## CoLuMnSi<sub>2</sub>(100) slab (#119), thickness t = 7.7 Å
PBE results
computed bandgap: 0.00 eV

## Al<sub>2</sub>BN<sub>3</sub> (#8)
PBE results
total (electronic + ionic) dielectric constant: 14.7